1. Co8HfMg3 in P3m1, #156: PBEsol+DMFT largest local d moment surviving at long times in the paramagnet 0.462 Bohr magnetons, maximum short-time (τ = 0) d-shell moment 1.478 Bohr magnetons, quasiparticle mass enhancement 1/Z 1.717
2. Ni9FeMn2 in P-3m1, #164: PBEsol+DMFT largest local d moment surviving at long times in the paramagnet 3.478 Bohr magnetons, maximum short-time (τ = 0) d-shell moment 3.646 Bohr magnetons
3. Ni2Co2Fe3Mn in Amm2, #38, at 5 GPa: PBEsol+DMFT largest local d moment surviving at long times in the paramagnet 1.637 Bohr magnetons, maximum short-time (τ = 0) d-shell moment 2.499 Bohr magnetons, quasiparticle mass enhancement 1/Z 3.039
4. HgMn2C in R-3m, #166: PBEsol+DMFT largest local d moment surviving at long times in the paramagnet 2.237 Bohr magnetons, maximum short-time (τ = 0) d-shell moment 2.796 Bohr magnetons
5. NiAg2CuIn2 in P3m1: PBEsol+DMFT largest local d moment surviving at long times in the paramagnet 0.083 Bohr magnetons, maximum short-time (τ = 0) d-shell moment 0.949 Bohr magnetons, quasiparticle mass enhancement 1/Z 1.231
6. NbIrGa5 in P4/mmm, on the lattice of ZrIrGa5: PBEsol+DMFT largest local d moment surviving at long times in the paramagnet 0.227 Bohr magnetons, maximum short-time (τ = 0) d-shell moment 1.764 Bohr magnetons, quasiparticle mass enhancement 1/Z 1.089
7. V3CP in Cmcm, #63, (001)-plane biaxial strain: +1%: PBEsol+DMFT largest local d moment surviving at long times in the paramagnet 0.152 Bohr magnetons, maximum short-time (τ = 0) d-shell moment 1.824 Bohr magnetons, quasiparticle mass enhancement 1/Z 1.240
8. Cr3BP in Cmcm, on the lattice of Cr3CP: PBEsol+DMFT largest local d moment surviving at long times in the paramagnet 0.510 Bohr magnetons, maximum short-time (τ = 0) d-shell moment 1.974 Bohr magnetons, quasiparticle mass enhancement 1/Z 1.456
9. CsCl-type CoSi in Pm-3m, -0.8% uniaxial strain along [001]: PBEsol+DMFT largest local d moment surviving at long times in the paramagnet 0.263 Bohr magnetons, maximum short-time (τ = 0) d-shell moment 1.314 Bohr magnetons, quasiparticle mass enhancement 1/Z 1.455
10. L21 Co2MnGe: PBEsol+DMFT largest local d moment surviving at long times in the paramagnet 3.405 Bohr magnetons, maximum short-time (τ = 0) d-shell moment 3.584 Bohr magnetons
11. Fe2TeSeS2 in Pm, #6, (100)-plane biaxial strain: +1%: PBEsol+DMFT largest local d moment surviving at long times in the paramagnet 0.225 Bohr magnetons, maximum short-time (τ = 0) d-shell moment 1.635 Bohr magnetons
12. V2NaS2O in P4/mmm, #123: PBEsol+DMFT largest local d moment surviving at long times in the paramagnet 2.062 Bohr magnetons, maximum short-time (τ = 0) d-shell moment 2.447 Bohr magnetons
13. Rh6W7 in R-3m, #166: PBEsol+DMFT largest local d moment surviving at long times in the paramagnet 0.044 Bohr magnetons, maximum short-time (τ = 0) d-shell moment 1.284 Bohr magnetons, quasiparticle mass enhancement 1/Z 1.044
14. Ni2Co in Cmcm, #63: PBEsol+DMFT largest local d moment surviving at long times in the paramagnet 1.142 Bohr magnetons, maximum short-time (τ = 0) d-shell moment 1.708 Bohr magnetons, quasiparticle mass enhancement 1/Z 2.538
15. Ni2Mo3O8 in P63mc: PBEsol+DMFT (remark: doubtful: a label or description may not fit the structure that was computed) largest local d moment surviving at long times in the paramagnet 1.871 Bohr magnetons, maximum short-time (τ = 0) d-shell moment 1.921 Bohr magnetons
16. SnIn2Ni6Sb in P-6m2, #187: PBEsol+DMFT largest local d moment surviving at long times in the paramagnet 0.091 Bohr magnetons, maximum short-time (τ = 0) d-shell moment 0.988 Bohr magnetons, quasiparticle mass enhancement 1/Z 1.397
17. Sn2FeRhSr2 in P-4m2, #115: PBEsol+DMFT (remark: not the ground state) largest local d moment surviving at long times in the paramagnet 1.786 Bohr magnetons, maximum short-time (τ = 0) d-shell moment 2.311 Bohr magnetons, quasiparticle mass enhancement 1/Z 2.455
18. VMoP2 in P63/mmc, on the lattice of MnMoP2: PBEsol+DMFT largest local d moment surviving at long times in the paramagnet 0.328 Bohr magnetons, maximum short-time (τ = 0) d-shell moment 1.893 Bohr magnetons, quasiparticle mass enhancement 1/Z 1.283
19. Al3Nb2 in Cmcm, #63: PBEsol+DMFT largest local d moment surviving at long times in the paramagnet 0.192 Bohr magnetons, maximum short-time (τ = 0) d-shell moment 1.769 Bohr magnetons, quasiparticle mass enhancement 1/Z 1.130
20. GaInRh4Fe2 in P4/mmm, #123: PBEsol+DMFT largest local d moment surviving at long times in the paramagnet 2.939 Bohr magnetons, maximum short-time (τ = 0) d-shell moment 3.069 Bohr magnetons
21. GaAl3Ru4V4Nb4 in P-43m, #215: PBEsol+DMFT largest local d moment surviving at long times in the paramagnet 2.393 Bohr magnetons, maximum short-time (τ = 0) d-shell moment 2.790 Bohr magnetons
22. NbCoMnSi2 in I-4m2, #119, with the lattice vectors of MnCoZrSi2: PBEsol+DMFT largest local d moment surviving at long times in the paramagnet 1.550 Bohr magnetons, maximum short-time (τ = 0) d-shell moment 2.317 Bohr magnetons, quasiparticle mass enhancement 1/Z 2.918
23. Rb4CuAu3O8 in Cm, at 1 GPa: PBEsol+DMFT largest local d moment surviving at long times in the paramagnet 0.034 Bohr magnetons, maximum short-time (τ = 0) d-shell moment 0.827 Bohr magnetons
24. MnCuSrGe2 in I-4m2, #119: PBEsol+DMFT largest local d moment surviving at long times in the paramagnet 3.148 Bohr magnetons, maximum short-time (τ = 0) d-shell moment 3.373 Bohr magnetons
25. Co3Ir3Nb2 in P-6m2, #187: PBEsol+DMFT largest local d moment surviving at long times in the paramagnet 0.363 Bohr magnetons, maximum short-time (τ = 0) d-shell moment 1.721 Bohr magnetons, quasiparticle mass enhancement 1/Z 1.520
26. ZnRuY2C in P4/mmm, #123, (100)-plane biaxial strain: -2%: PBEsol+DMFT largest local d moment surviving at long times in the paramagnet 0.000 Bohr magnetons, maximum short-time (τ = 0) d-shell moment 1.510 Bohr magnetons, quasiparticle mass enhancement 1/Z 1.040
27. W4CoAl3 in Cm, on the lattice of Ti4CoAl3: PBEsol+DMFT largest local d moment surviving at long times in the paramagnet 0.570 Bohr magnetons, maximum short-time (τ = 0) d-shell moment 1.527 Bohr magnetons, quasiparticle mass enhancement 1/Z 1.349
28. Ga2Co5Fe in I4/mmm, #139: PBEsol+DMFT largest local d moment surviving at long times in the paramagnet 2.497 Bohr magnetons, maximum short-time (τ = 0) d-shell moment 2.737 Bohr magnetons
29. Mn2CoPd in P4/mmm: PBEsol+DMFT largest local d moment surviving at long times in the paramagnet 3.681 Bohr magnetons, maximum short-time (τ = 0) d-shell moment 3.808 Bohr magnetons
30. LaCuO3 in R-3c, +1% uniaxial strain along [11-20]: PBEsol+DMFT largest local d moment surviving at long times in the paramagnet 0.101 Bohr magnetons, maximum short-time (τ = 0) d-shell moment 0.941 Bohr magnetons, quasiparticle mass enhancement 1/Z 1.319
31. TiCr2AlC2 (chromium titanium aluminum carbide) in P63/mmc, #194, ε_[0001] = -1%, uniaxial: PBEsol+DMFT largest local d moment surviving at long times in the paramagnet 0.569 Bohr magnetons, maximum short-time (τ = 0) d-shell moment 1.982 Bohr magnetons, quasiparticle mass enhancement 1/Z 1.537
32. Sc4ZrFe5 in P4/mmm, at 2 GPa: PBEsol+DMFT largest local d moment surviving at long times in the paramagnet 1.267 Bohr magnetons, maximum short-time (τ = 0) d-shell moment 2.059 Bohr magnetons, quasiparticle mass enhancement 1/Z 2.167